Simulation summary

Si-Ge bond breaking by H2O in the water-solvated SiH2(OH)-Ge(SiH3)3 cluster model of SiGe, neat H₂O, associative path, 3 added explicit H₂O by PBE0-D3(BJ)/SMD//B3LYP-D4 (remark: this method missed its lab check; the change with temperature is unreliable; ωB97M-V's barriers for Ge and SiGe are far above those from measured etch rates) -> log10 of the per-bond transition state theory rate in s⁻¹ at 80 °C in pure H2O 3.5, log10 of the per-bond transition state theory rate in s⁻¹ at 160 °C in pure H2O 3.9
the aqueous cleavage of the Si-O bond of Si(CH2Cl)(OH)2-OSiH3 (a cluster model of a low-k film or a silane's monolayer) by F⁻, 3 further explicit waters, etchant at 1 mol/L, associative path by LC-ωPBE-D3(BJ)/SMD//B3LYP-D4 (remark: this method missed its lab check; the change with temperature is unreliable) -> log10 of the per-bond transition state theory rate in s⁻¹ at 80 °C in 1 M etchant 0.1
Si-O bond breaking by H2O in the water-solvated Si(OSiH3)(OH)2-OSiH3 cluster model of SiO2, neat H₂O, associative path, 3 added explicit H₂O by LC-ωPBE-D3(BJ)/SMD//B3LYP-D4 (remark: this method missed its lab check; the change with temperature is unreliable) -> log10 of the per-bond transition state theory rate in s⁻¹ at 80 °C in pure H2O -2.1, log10 of the per-bond transition state theory rate in s⁻¹ at 160 °C in pure H2O -1.2
aqueous oxidation of the Si-Si bond of SiH2(OH)-Si(SiH3)(GeH3)2 (a cluster model of SiGe) by peracetic acid, stepwise oxidation mechanism, 3 additional explicit waters, etchant concentration 1 mol/L by PBE0-D3(BJ)/SMD//B3LYP-D4 (remark: this method missed its lab check; the change with temperature is unreliable) -> log10 of the per-bond transition state theory rate in s⁻¹ at 80 °C in 1 M etchant -0.6
H3PO4-assisted hydrolysis of the Si–N bond in the silicon nitride cluster model Si(NHSiH3)(NH2)2-NHSiH3 in aqueous solution, 3 additional explicit H₂O, etchant at 1 mol L⁻¹, associative reaction path by PBE0-D3(BJ)/SMD//B3LYP-D4 (remark: this method missed its lab check; the change with temperature is unreliable; probably overstates the barrier, as another protonated group would leave first; ωB97M-V's Si-N barriers are far below those from measured etch rates) -> log10 of the per-bond transition state theory rate in s⁻¹ at 80 °C in 1 M etchant 7.0, log10 of the per-bond transition state theory rate in s⁻¹ at 160 °C in 1 M etchant 7.7
the aqueous cleavage of the Si-N bond of Si(OH)3-NHSiH3 (a cluster model of silicon nitride) by HF with H3PO4, 3 further explicit waters, etchant at 1 mol/L, its parts already together, associative path by LC-ωPBE-D3(BJ)/SMD//B3LYP-D4 (remark: this method missed its lab check; the change with temperature is unreliable; ωB97M-V's Si-N barriers are far below those from measured etch rates) -> decadic logarithm of the Eyring–Polanyi rate per bond in s⁻¹ at 80 °C with the pre-formed etchant complex at 1 mol dm⁻³ 4.5, decadic logarithm of the Eyring–Polanyi rate per bond in s⁻¹ at 160 °C with the pre-formed etchant complex at 1 mol dm⁻³ 4.0
the aqueous cleavage of the B-O bond of B(OH)2-OB(OH)2 (a cluster model of B2O3) by HF2⁻, 3 further explicit waters, etchant at 1 mol/L, associative path by DLPNO-CCSD(T)/CBS//B3LYP-D4 plus ωB97M-V/SMD solvation (remark: this method missed its lab check; the change with temperature is unreliable) -> log10 of the per-bond transition state theory rate in s⁻¹ at 80 °C in 1 M etchant 2.7
aqueous Si-N bond scission in Si(OH)3-NH2 (a cluster representing silicon nitride) by HF in the presence of H3O⁺, extra explicit H2O: 3, etchant: 1 mol/L, preassociated, mechanism: associative by r2SCAN-D4/SMD//B3LYP-D4 (remark: this method missed its lab check; the change with temperature is unreliable; ωB97M-V's Si-N barriers are far below those from measured etch rates) -> decadic logarithm of the Eyring–Polanyi rate per bond in s⁻¹ at 80 °C with the pre-formed etchant complex at 1 mol dm⁻³ 9.0
acid hydrolysis of the Ge–O bond in Ge(OH)2F-OSiH3 (a cluster model of SiGe oxide) with aqueous H3O⁺, 3 additional explicit H₂O, etchant at 1 mol L⁻¹, associative reaction path by PBE0-D3(BJ)/SMD//B3LYP-D4 (remark: this method missed its lab check; the change with temperature is unreliable; probably too high, as the hydronium must stay beside the bond) -> log10 of the per-bond transition state theory rate in s⁻¹ at 80 °C in 1 M etchant 3.5, log10 of the per-bond transition state theory rate in s⁻¹ at 160 °C in 1 M etchant 3.3
acidic Ti–N hydrolysis of Ti(OH)3-NHTi(OH)3 (oxidized Ti nitride surface cluster) with H3O⁺(aq), 3 additional explicit water molecules, 1 M etchant, hydrolysis by PBE0-D3(BJ)/SMD//B3LYP-D4 (remark: this method missed its lab check; the change with temperature is unreliable; the metal has fewer neighbors than in many solids, so may react far more easily than its film; the metal may hold too few waters; ωB97M-V's barriers on metals are below measured ones; forms with a further bridge, which can be much lower, were left out) -> log10 of the per-bond transition state theory rate in s⁻¹ at 80 °C in 1 M etchant 9.0, log10 of the per-bond transition state theory rate in s⁻¹ at 160 °C in 1 M etchant 10.0
Ge–Si bond cleavage in Ge(SiH3)F2-SiH3 (a cluster model of SiGe) by F⁻ in aqueous solution, 3 additional explicit H₂O, etchant at 1 mol L⁻¹, associative reaction path by PBE0-D3(BJ)/SMD//B3LYP-D4 (remark: this method missed its lab check; the change with temperature is unreliable; B3LYP-D4 and ωB97M-V disagree, so the saddle may be misplaced; ωB97M-V's barriers for Ge and SiGe are far above those from measured etch rates) -> log10 of the per-bond transition state theory rate in s⁻¹ at 80 °C in 1 M etchant -8.9
HF attack on the [BF2(OH)-OH]⁻ ion in water with cleavage of its B-O bond, 3 extra explicit H2O, [etchant] = 1 M, dissociative mechanism by PBE0-D3(BJ)/SMD//B3LYP-D4 (remark: this method missed its lab check; the change with temperature is unreliable; rough, as its top isn't a saddle) -> log10 of the per-bond transition state theory rate in s⁻¹ at 80 °C in 1 M etchant 2.7
breaking of the Si–N bond by an aqueous HF2⁻ ion in a Si(OSiH3)3-NHSiH3 cluster representing silicon oxynitride, 3 additional explicit H₂O, etchant at 1 mol L⁻¹, associative reaction path by LC-ωPBE-D3(BJ)/SMD//B3LYP-D4 (remark: this method missed its lab check; the change with temperature is unreliable; ωB97M-V's Si-N barriers are far below those from measured etch rates) -> log10 of the per-bond transition state theory rate in s⁻¹ at 80 °C in 1 M etchant 3.1
the aqueous cleavage of the Ge-O bond of Ge(OH)2F-OGe(OH)3 (a cluster model of GeO2) by OH⁻, 3 further explicit waters, etchant at 1 mol/L, associative path by r2SCAN-D4/SMD//B3LYP-D4 (remark: this method missed its lab check; the change with temperature is unreliable) -> log10 of the per-bond transition state theory rate in s⁻¹ at 80 °C in 1 M etchant 5.1
aqueous Ga-Sb scission with H3PO4 as the etching species (GaCl2(H2O)-SbH2 cluster for GaSb), 3 extra explicit H2O, [etchant] = 1 M, direct route, no adduct by PBE0-D3(BJ)/SMD//B3LYP-D4 (remark: this method missed its lab check; the change with temperature is unreliable; a lower path may exist; the metal has fewer neighbors than in many solids, so may react far more easily than its film; the metal may hold too few waters; ωB97M-V's barriers on metals are below measured ones) -> log10 of the per-bond transition state theory rate in s⁻¹ at 80 °C in 1 M etchant -5.6, log10 of the per-bond transition state theory rate in s⁻¹ at 160 °C in 1 M etchant -2.5
the aqueous cleavage of the Si-O bond of SiF3-OSiH3 (a cluster model of SiO2) by OH⁻, 3 further explicit waters, etchant at 1 mol/L, associative path by DLPNO-CCSD(T)/CBS//B3LYP-D4 plus ωB97M-V/SMD solvation (remark: this method missed its lab check; the change with temperature is unreliable) -> log10 of the per-bond transition state theory rate in s⁻¹ at 80 °C in 1 M etchant 0.9
the aqueous oxidation of the Ge-H bond of Ge(GeH3)3-H (a cluster model of germanium) by H2O2, 3 further explicit waters, etchant at 1 mol/L, one-step oxidation by ωB97M-V/C-PCM//B3LYP-D4 (remark: this method missed its lab check; the change with temperature is unreliable; B3LYP-D4 and ωB97M-V disagree, so the saddle may be misplaced; probably too high, as this functional overestimates saddles with a long O-O bond; ωB97M-V's barriers for Ge and SiGe are far above those from measured etch rates) -> log10 of the per-bond transition state theory rate in s⁻¹ at 80 °C in 1 M etchant -12.8
the aqueous cleavage of the Si-O bond of Si(CH3)(OCH3)(CH2OC(O)(C(CH3)(=CH2)))-OCH3 by acid hydrolysis with H3O⁺, 3 further explicit waters, etchant at 1 mol/L, associative path by ωB97M-V/C-PCM//B3LYP-D4 (remark: this method missed its lab check; the change with temperature is unreliable; probably too high, as the hydronium must stay beside the bond) -> log10 of the per-bond transition state theory rate in s⁻¹ at 80 °C in 1 M etchant 0.6, log10 of the per-bond transition state theory rate in s⁻¹ at 160 °C in 1 M etchant 1.0
oxidative attack of aqueous HO2⁻ on the Si–H bond of Si(OH)2F-H, stepwise oxidation mechanism, 3 additional explicit waters, etchant concentration 1 mol/L by ωB97M-V/C-PCM//B3LYP-D4 (remark: this method missed its lab check; the change with temperature is unreliable; probably too high, as this functional overestimates saddles with a long O-O bond) -> log10 of the per-bond transition state theory rate in s⁻¹ at 80 °C in 1 M etchant 2.9
Si–O bond-breaking reaction in the etching of SiO2 by aqueous HF2⁻ with NH4⁺, modeled by the Si(OSiH3)F2-OSiH3 cluster, extra explicit H2O: 3, etchant: 1 mol/L, preassociated, mechanism: associative by r2SCAN-D4/SMD//B3LYP-D4 (remark: this method missed its lab check; the change with temperature is unreliable) -> decadic logarithm of the Eyring–Polanyi rate per bond in s⁻¹ at 80 °C with the pre-formed etchant complex at 1 mol dm⁻³ 8.0
aqueous cleavage of the B-O bond of B(OH)2-OPO(OH)2 (a cluster model of borophosphosilicate glass) by acid hydrolysis with H3O⁺, 3 additional explicit H₂O, etchant at 1 mol L⁻¹, associative reaction path by LC-ωPBE-D3(BJ)/SMD//B3LYP-D4 (remark: this method missed its lab check; the change with temperature is unreliable; probably too high, as the hydronium must stay beside the bond) -> log10 of the per-bond transition state theory rate in s⁻¹ at 80 °C in 1 M etchant 4.3, log10 of the per-bond transition state theory rate in s⁻¹ at 160 °C in 1 M etchant 3.8
the aqueous cleavage of the Si-Si bond of SiH2(SiH3)-SiH3 (a cluster model of silicon) by water (helped by NH3), 3 further explicit waters, etchant at 1 mol/L, associative path by r2SCAN-D4/SMD//B3LYP-D4 (remark: this method missed its lab check; the change with temperature is unreliable) -> log10 of the per-bond transition state theory rate in s⁻¹ at 80 °C in 1 M etchant -0.9
aqueous cleavage of the Si-O bond of SiF2-O in the ring SiF2O(SiH2O)2 (a cluster model of strained SiO2) by water (helped by H3PO4), 3 additional explicit H₂O, etchant at 1 mol L⁻¹, associative reaction path by r2SCAN-D4/SMD//B3LYP-D4 (remark: this method missed its lab check; the change with temperature is unreliable) -> log10 of the per-bond transition state theory rate in s⁻¹ at 80 °C in 1 M etchant 4.2, log10 of the per-bond transition state theory rate in s⁻¹ at 160 °C in 1 M etchant 3.8
the aqueous cleavage of the Si-O bond of Si(CH2Cl)(OH)2-OSiH3 (a cluster model of a low-k film or a silane's monolayer) by acid hydrolysis with H3O⁺, 3 further explicit waters, etchant at 1 mol/L, associative path by ωB97M-V/C-PCM//B3LYP-D4 (remark: this method missed its lab check; the change with temperature is unreliable; probably too high, as the hydronium must stay beside the bond) -> log10 of the per-bond transition state theory rate in s⁻¹ at 80 °C in 1 M etchant -2.6, log10 of the per-bond transition state theory rate in s⁻¹ at 160 °C in 1 M etchant -1.7